Calculated properties

Calculations on a Fe-on-C substitution in orthorhombic silicon carbodiimide nitride (Si$_2$CN$_4$) (Aea2) with HSE06 yield a Fe–N nearest-neighbour bond length for charge -3 of 1.78 Å and a distance of the Fe atom from the lattice site, charge -3 of 1.23 Å.